First-principles data

* tetragonal AuNi2Sn (No. 131): DFT-r2SCAN electronic density of states near the Fermi level (within about 0.4 eV) 0.531 states/eV per atom, configurational energy (Fm-3m ordering taken as zero) 61.62 meV atom⁻¹
* ZnCuO2 (P4mm): rev-vdW-DF2 (remark: doubtful) electronic density of states near the Fermi level (within about 0.4 eV) 0.301 states/eV per atom
* orthorhombic N3NbTi2 (No. 59): TPSS electronic density of states near the Fermi level (within about 0.4 eV) 0.438 states/eV per atom
* monoclinic Li2N8Pd2PtS (No. 12): DFT-r2SCAN electronic density of states near the Fermi level (within about 0.4 eV) 0.545 states/eV per atom
* cubic Ni4Si3SnV4 (No. 215), uniaxial [111] strain of -1.6%: DFT-PBE electronic density of states near the Fermi level (within about 0.4 eV) 0.921 states/eV per atom, spin polarisation near the Fermi level 72.77 %, highest spin magnetic moment among all atomic sites 1.194 μB, strain energy E_s 2.374 meV atom⁻¹, σ_uniaxial (tensile > 0) -3.189 GPa
* monoclinic NbS2Se6W3 (No. 8), +1.6% biaxial strain parallel to (001): PBE+D3(BJ) (remark: doubtful: the average over energy may be far from the value at the Fermi level itself, and can even change the other way) electronic density of states near the Fermi level (within about 0.4 eV) 0.271 states/eV per atom
* trigonal AlB2N3 (No. 156): rSCAN electronic density of states near the Fermi level (within about 0.4 eV) 0.187 states/eV per atom
* rhombohedral Ag3La (No. 166), 12 GPa: DFT-PBE electronic density of states near the Fermi level (within about 0.4 eV) 0.636 states/eV per atom
* orthorhombic Ge2Ru (No. 64), +2% (001) biaxial strain, out-of-plane dimension fixed: DFT-PBEsol electronic density of states near the Fermi level (within about 0.4 eV) 0.622 states/eV per atom, strain energy E_s 12.56 meV atom⁻¹, avg. in-plane stress (+ = tension) 6.129 GPa
* trigonal AsB3Ga3N5 (No. 156), 1 GPa: DFT-r2SCAN electronic density of states near the Fermi level (within about 0.4 eV) 0.109 states/eV per atom
* trigonal Cu2Ni6PdSn3 (No. 164): DFT-PBE electronic density of states near the Fermi level (within about 0.4 eV) 0.598 states/eV per atom
* LiV2O4 (Fd-3m), started as Imma: DFT-r2SCAN electronic density of states near the Fermi level (within about 0.4 eV) 0.346 states/eV per atom, spin polarisation near the Fermi level 95.47 %, highest spin magnetic moment among all atomic sites 1.424 μB
* Nb2CN (I4/mmm): DFT (LDA) electronic density of states near the Fermi level (within about 0.4 eV) 0.440 states/eV per atom
* hexagonal MoS8V2W (No. 187), +1.5% biaxial strain parallel to (0001): DFT-r2SCAN electronic density of states near the Fermi level (within about 0.4 eV) 0.125 states/eV per atom, spin polarisation near the Fermi level -2.51 %, highest spin magnetic moment among all atomic sites 1.046 μB
* Sr2CrO4 (Fmmm): DFT-PBEsol (remark: not the ground state; doubtful: it relaxed to a cell whose proportions differ from the given one's by over 8%) electronic density of states near the Fermi level (within about 0.4 eV) 0.524 states/eV per atom, highest spin magnetic moment among all atomic sites 1.652 μB
* hexagonal ordered Mg0.5Cd0.5C6 (No. 191), 20 GPa: DFT-PBEsol electronic density of states near the Fermi level (within about 0.4 eV) 0.175 states/eV per atom